Computed values

Task: estimate the HISS result for neutral antisite Ru on the Al sublattice (Ru_Al) (8-fold site) in Ru2CoAl3 (P4/nmm, #129) (24 atoms/cell).
Answer: average DOS within approximately ±0.4 eV of the Fermi level 0.338 states/eV per atom, spin polarization P close to the Fermi level -10.43 % and largest atomic spin magnetic moment 1.580 Bohr magnetons

Task: estimate the PBEsol result for ZrWC2 (P3, #143).
Answer: average DOS within approximately ±0.4 eV of the Fermi level 0.417 states/eV per atom

Q: What does r2SCAN give for neutral antisite Pt on the Bi sublattice (Pt_Bi) in Sc6PtBi2 (P31m, #157) (27 atoms/cell)?
A: The average DOS within approximately ±0.4 eV of the Fermi level is 1.041 states/eV per atom.

Task: estimate the HSE06 result for Se substituting for P (Se_P) in Ba8Pd3P (R-3m, #166) (1 out of 4).
Answer: average DOS within approximately ±0.4 eV of the Fermi level 0.645 states/eV per atom

Task: estimate the mBEEF result for a neutral vacant Pd site (Va_Pd) (next to 1 Au, 8 Pd and 3 Pt) in PtPd6Au2 (C2/m, #12) (36 atoms/cell).
Answer: average DOS within approximately ±0.4 eV of the Fermi level 1.308 states/eV per atom

Task: estimate the r2SCAN result for tetragonal Ba2CaReO6.
Answer: average DOS within approximately ±0.4 eV of the Fermi level 0.473 states/eV per atom

Task: estimate the vdW-DF-cx+U result for Zn substituting for Ca (Zn_Ca) in Ca3AlO (Pm-3m, #221) (1 out of 24).
Answer: average DOS within approximately ±0.4 eV of the Fermi level 0.526 states/eV per atom

Q: What does PBEsol give for Ge substituting for As (Ge_As) in Cu9SbAs2S12 (I-42m, #121) (1 out of 4) (remark: doubtful: it relaxed to a cell whose proportions differ from the given one's by over 8%)?
A: The average DOS within approximately ±0.4 eV of the Fermi level is 0.316 states/eV per atom.

Task: estimate the LDA result for calcium subnitride (R-3m, #166).
Answer: average DOS within approximately ±0.4 eV of the Fermi level 0.310 states/eV per atom

Task: estimate the vdW-DF3-opt1 result for a neutral vacant Ba site (Va_Ba) in BaAg2Sn3 (P6/mmm, #191) (36 atoms/cell).
Answer: average DOS within approximately ±0.4 eV of the Fermi level 0.378 states/eV per atom

Task: estimate the HSE06 result for Ba2PtSi (Amm2, #38).
Answer: average DOS within approximately ±0.4 eV of the Fermi level 0.453 states/eV per atom

Q: What does PBEsol give for the (11-20) surface of Sc2SeS (P63/mmc) (9.2 Å film)?
A: The average DOS within approximately ±0.4 eV of the Fermi level is 0.615 states/eV per atom.

Task: estimate the r2SCAN result for V3Cu2 (I4/mmm, #139).
Answer: average DOS within approximately ±0.4 eV of the Fermi level 0.727 states/eV per atom

Q: What does PBEsol give for N substituting for O (N_O) in Y2Sc6O (Fm-3m, #225) (1 out of 4)?
A: The average DOS within approximately ±0.4 eV of the Fermi level is 1.432 states/eV per atom.

Task: estimate the LDA result for SnGe7 (R3, #146).
Answer: average DOS within approximately ±0.4 eV of the Fermi level 0.230 states/eV per atom

Q: What does HSE06 give for neutral antisite Hf on the Zr sublattice (Hf_Zr) in HfZrCTe (P-3m1, #164) (32 atoms/cell)?
A: The average DOS within approximately ±0.4 eV of the Fermi level is 0.214 states/eV per atom.

Task: estimate the LDA result for Sc4Ag2InAl (R-3m, #166).
Answer: average DOS within approximately ±0.4 eV of the Fermi level 0.884 states/eV per atom

Q: What does v2-sregTM give for Au substituting for Ag in AgTlO2 (R-3m) (6.25% Au) (remark: doubtful)?
A: The average DOS within approximately ±0.4 eV of the Fermi level is 0.263 states/eV per atom.

Q: What does r²SCAN+D3(BJ) give for a neutral vacant Zr site (Va_Zr) (site 4 of 4) in Zr8Ga4CN3 (P-3m1, #164) (48 atoms/cell)?
A: The average DOS within approximately ±0.4 eV of the Fermi level is 0.343 states/eV per atom.

Task: estimate the PBEsol result for TiMoN (P4/nmm, #129).
Answer: average DOS within approximately ±0.4 eV of the Fermi level 0.572 states/eV per atom

Q: What does SOGGA11 give for Zr substituting for Hf (Zr_Hf) (10-fold site) in Hf2PtGa2 (C2/m, #12) (1 out of 12)?
A: The average DOS within approximately ±0.4 eV of the Fermi level is 0.599 states/eV per atom.

Q: What does r²SCAN+rVV10 give for Pb substituting for Ag (Pb_Ag) (next to 5 Ag and 5 Sc) in Sc2AuAg3 (P4mm, #99) (1 out of 12)?
A: The average DOS within approximately ±0.4 eV of the Fermi level is 0.285 states/eV per atom.

Task: estimate the HSE12s result for Zr substituting for W (Zr_W) (next to 8 W) in V3W5 (Im-3m, #229) (1 out of 20).
Answer: average DOS within approximately ±0.4 eV of the Fermi level 0.642 states/eV per atom

Task: estimate the r2SCAN result for a neutral Ag-on-Al antisite (site 3 of 4) in AgAl7 (P4/mmm) (32-atom cell).
Answer: average DOS within approximately ±0.4 eV of the Fermi level 0.350 states/eV per atom